Calculated properties

| crystal | symmetry | method | result |
|---|---|---|---|
| Ba2RhNbO6 | Fm-3m | r²SCAN | Ba-projected ⟨ωph⟩ 115 cm⁻¹; Rh-projected ⟨ωph⟩ 245 cm⁻¹; Nb-projected ⟨ωph⟩ 257 cm⁻¹; O-projected ⟨ωph⟩ 413 cm⁻¹ |
| FeCuSb | P4/nmm | r²SCAN | Fe-projected ⟨ωph⟩ 180 cm⁻¹; Cu-projected ⟨ωph⟩ 136 cm⁻¹; Sb-projected ⟨ωph⟩ 123 cm⁻¹ |
| tetragonal Mo2Sm2O7 | I4_1/a, #88 | r2SCAN+U | Sm-projected ⟨ωph⟩ 124 cm⁻¹; Mo-projected ⟨ωph⟩ 239 cm⁻¹; O-projected ⟨ωph⟩ 420 cm⁻¹ |
| monoclinic Ba6O5F | C2/m, #12 | r²SCAN | Ba-projected ⟨ωph⟩ 96 cm⁻¹; O-projected ⟨ωph⟩ 230 cm⁻¹; F-projected ⟨ωph⟩ 184 cm⁻¹ |
| monoclinic In2Cu2SiS6 | Cc, #9 | r²SCAN | Cu-projected ⟨ωph⟩ 89 cm⁻¹; In-projected ⟨ωph⟩ 117 cm⁻¹; Si-projected ⟨ωph⟩ 409 cm⁻¹; S-projected ⟨ωph⟩ 255 cm⁻¹ |
| FeSi-type ruthenium monosilicide | P2_13, #198 | r²SCAN | Ru-projected ⟨ωph⟩ 212 cm⁻¹; Si-projected ⟨ωph⟩ 329 cm⁻¹ |
| BaLa2Ta2N6 | I4/mmm | r²SCAN | Ba-projected ⟨ωph⟩ 107 cm⁻¹; La-projected ⟨ωph⟩ 127 cm⁻¹; Ta-projected ⟨ωph⟩ 172 cm⁻¹; N-projected ⟨ωph⟩ 433 cm⁻¹ |
| orthorhombic Mg3V2O8 (magnesium orthovanadate) | Cmce, #64 | r²SCAN | Mg-projected ⟨ωph⟩ 314 cm⁻¹; V-projected ⟨ωph⟩ 420 cm⁻¹; O-projected ⟨ωph⟩ 461 cm⁻¹ |
| rhombohedral AlNiBi2O6 | R3, #146 | r2SCAN+U | first moment of the normalized phonon density of states 320 cm⁻¹; Debye temperature θD from the average phonon frequency 615 K; largest gap in the phonon spectrum 38 cm⁻¹; energy of zero-point lattice vibrations 59.6 meV/atom; cv at 298 K 0.333 kJ/(kg K) |
| orthorhombic NiCr2O4 (nickel chromite) | Ima2, #46 | r2SCAN+U | Ni-projected ⟨ωph⟩ 212 cm⁻¹; Cr-projected ⟨ωph⟩ 323 cm⁻¹; O-projected ⟨ωph⟩ 487 cm⁻¹ |
| Au2InSbSe4 | P1 | r2SCAN+rVV10 | Au-projected ⟨ωph⟩ 69 cm⁻¹; In-projected ⟨ωph⟩ 114 cm⁻¹; Sb-projected ⟨ωph⟩ 102 cm⁻¹; Se-projected ⟨ωph⟩ 144 cm⁻¹ |
| Ba3InS4Cl | I4/mcm | r2SCAN+rVV10 | Ba-projected ⟨ωph⟩ 83 cm⁻¹; In-projected ⟨ωph⟩ 139 cm⁻¹; S-projected ⟨ωph⟩ 199 cm⁻¹; Cl-projected ⟨ωph⟩ 143 cm⁻¹ |
| U2O(PO4)2 | Cmce | r2SCAN+U | U-projected ⟨ωph⟩ 132 cm⁻¹; P-projected ⟨ωph⟩ 647 cm⁻¹; O-projected ⟨ωph⟩ 456 cm⁻¹ |
| orthorhombic Gd2OSe2 | Pnma, #62 | r²SCAN | Gd-projected ⟨ωph⟩ 114 cm⁻¹; O-projected ⟨ωph⟩ 387 cm⁻¹; Se-projected ⟨ωph⟩ 137 cm⁻¹ |
| CsFe2S3 | Cmcm | r2SCAN+rVV10 | Cs-projected ⟨ωph⟩ 59 cm⁻¹; Fe-projected ⟨ωph⟩ 213 cm⁻¹; S-projected ⟨ωph⟩ 238 cm⁻¹ |
| monoclinic AuAgBaSiTe4 | C2, #5 | r2SCAN+rVV10 | Ag-projected ⟨ωph⟩ 68 cm⁻¹; Ba-projected ⟨ωph⟩ 71 cm⁻¹; Au-projected ⟨ωph⟩ 62 cm⁻¹; Si-projected ⟨ωph⟩ 320 cm⁻¹; Te-projected ⟨ωph⟩ 101 cm⁻¹ |